Task: estimate the r2SCAN result for Al2Ir2CoMnV2 (#115).
Answer: NN Co–Al separation 2.54 angstrom, NN Ir–Al separation 2.54 angstrom, NN V–Ir separation 2.56 angstrom and NN V–Mn separation 2.56 angstrom

Task: estimate the r2SCAN+rVV10 result for plumboselite (Pb3O2(SeO3)) (Cmc21).
Answer: NN Se–O separation 1.70 angstrom and NN Pb–O separation 2.19 angstrom

Task: estimate the r2SCAN result for Ir2Ni2V (#12).
Answer: nearest-neighbour spacing d(Ni–Ni) 2.53 angstrom, NN V–Ni separation 2.56 angstrom and NN Ni–Ir separation 2.57 angstrom

Q: What does r2SCAN give for CuNiSrSi (#187)?
A: The NN Ni–Si separation is 2.35 angstrom, the NN Cu–Si separation is 2.39 angstrom, the NN Sr–Ni separation is 2.95 angstrom and the NN Sr–Cu separation is 3.04 angstrom.

Task: estimate the r2SCAN result for Zn3NiBa2Ge4 (#115).
Answer: NN Ni–Ge separation 2.53 angstrom, NN Zn–Ge separation 2.53 angstrom and NN Ba–Ni separation 3.40 angstrom

Q: What does r2SCAN+rVV10 give for In2KRb3Br6 (#12)?
A: The NN K–Br separation is 3.27 angstrom, the NN In–Br separation is 3.29 angstrom and the NN Rb–Br separation is 3.38 angstrom.

Q: What does r2SCAN give for SrPt3In3 (P63/m)?
A: The NN Pt–In separation is 2.67 angstrom and the NN Sr–Pt separation is 3.15 angstrom.

Q: What does r2SCAN give for NaPbO(AsO4) (C2/c)?
A: The NN As–O separation is 1.69 angstrom, the NN Pb–O separation is 2.04 angstrom and the NN Na–O separation is 2.25 angstrom.

Task: estimate the r2SCAN result for PtPd12La4 (#229).
Answer: NN Pd–Pt separation 2.62 angstrom, nearest-neighbour spacing d(Pd–Pd) 2.75 angstrom and NN La–Pd separation 3.05 angstrom

Q: What does r2SCAN give for Ba2PrPaO6 (P21/c)?
A: The NN Pa–O separation is 2.18 angstrom, the NN Pr–O separation is 2.40 angstrom and the NN Ba–O separation is 2.67 angstrom.

Q: What does r2SCAN give for GaRh6Fe (#12)?
A: The nearest-neighbour spacing d(Rh–Rh) is 2.65 angstrom, the NN Fe–Rh separation is 2.66 angstrom and the NN Rh–Ga separation is 2.67 angstrom.

Q: What does r2SCAN+rVV10 give for Ba6As2P (#14)?
A: The NN Ba–P separation is 3.06 angstrom and the NN Ba–As separation is 3.25 angstrom.

Q: What does r2SCAN give for InTi3B (#221)?
A: The NN Ti–B separation is 2.16 angstrom and the NN Ti–In separation is 3.05 angstrom.

Q: What does r2SCAN give for GaCuPdRh (#216)?
A: The NN Pd–Cu separation is 2.59 angstrom, the NN Rh–Cu separation is 2.59 angstrom and the NN Rh–Ga separation is 2.59 angstrom.

Task: estimate the r2SCAN result for MgLi14Si4 (#122).
Answer: NN Li–Si separation 2.61 angstrom, nearest-neighbour spacing d(Li–Li) 2.64 angstrom and NN Li–Mg separation 2.84 angstrom

Task: estimate the r2SCAN+U+rVV10 result for VLi2I4 (#65).
Answer: NN V–I separation 2.88 angstrom and NN Li–I separation 2.95 angstrom

Q: What does r2SCAN give for Al9Mg2Sr3 (#71)?
A: The nearest-neighbour spacing d(Al–Al) is 2.71 angstrom, the NN Mg–Al separation is 2.84 angstrom and the NN Sr–Al separation is 3.29 angstrom.

Task: estimate the r2SCAN result for Co5ZrSc2B2 (#127).
Answer: NN Co–B separation 2.08 angstrom, NN Sc–B separation 2.62 angstrom and NN Zr–Co separation 2.63 angstrom

Q: What does r2SCAN give for SnMnSc (#189)?
A: The NN Mn–Sn separation is 2.72 angstrom and the NN Sc–Sn separation is 3.00 angstrom.

Q: What does r2SCAN give for Ga3IrRh2Zr3 (#189)?
A: The NN Ir–Ga separation is 2.58 angstrom, the NN Rh–Ga separation is 2.65 angstrom and the NN Zr–Rh separation is 2.79 angstrom.

Task: estimate the r2SCAN result for La2RhAu (R-3m).
Answer: NN La–Rh separation 2.90 angstrom and NN La–Au separation 3.16 angstrom

Task: estimate the r2SCAN result for GaPdHf (#190).
Answer: NN Pd–Ga separation 2.59 angstrom and NN Hf–Pd separation 2.77 angstrom

Task: estimate the r2SCAN result for PtCaO3 (#62).
Answer: NN Pt–O separation 2.03 angstrom and NN Ca–O separation 2.26 angstrom

Task: estimate the r2SCAN result for Sc2ZrRu5B2 (P4/mbm).
Answer: NN Ru–B separation 2.20 angstrom, NN Zr–Ru separation 2.69 angstrom and NN Sc–B separation 2.75 angstrom

Task: estimate the r2SCAN result for Nd2PrLaO4Se3 (#38).
Answer: NN La–O separation 2.33 angstrom, NN Nd–O separation 2.37 angstrom, NN Pr–O separation 2.37 angstrom and nearest-neighbour spacing d(Se–Se) 2.49 angstrom

Q: What does r2SCAN give for Ga23O27N5 (#1)?
A: The NN Ga–O separation is 1.81 angstrom and the NN Ga–N separation is 1.86 angstrom.

Task: estimate the r2SCAN result for In5Mg (#65).
Answer: nearest-neighbour spacing d(In–In) 3.23 angstrom and NN Mg–In separation 3.23 angstrom

Task: estimate the r2SCAN result for kingstonite (Rh3S4).
Answer: NN Rh–S separation 2.26 angstrom and nearest-neighbour spacing d(S–S) 2.26 angstrom

Task: estimate the r2SCAN+rVV10 result for ZnLaTlTe3 (#63).
Answer: NN Zn–Te separation 2.65 angstrom, NN La–Te separation 3.20 angstrom and NN Tl–Te separation 3.48 angstrom

Q: What does r2SCAN give for MnIr3 (C2/m)?
A: The nearest-neighbour spacing d(Ir–Ir) is 2.69 angstrom and the NN Mn–Ir separation is 2.70 angstrom.

Q: What does r2SCAN give for GaCo2Nb2 (#71)?
A: The nearest-neighbour spacing d(Co–Co) is 2.29 angstrom, the NN Co–Ga separation is 2.37 angstrom and the NN Nb–Co separation is 2.55 angstrom.

Q: What does r2SCAN give for AlAuAg14 (#38)?
A: The nearest-neighbour spacing d(Ag–Ag) is 2.85 angstrom, the NN Ag–Al separation is 2.86 angstrom and the NN Au–Al separation is 2.87 angstrom.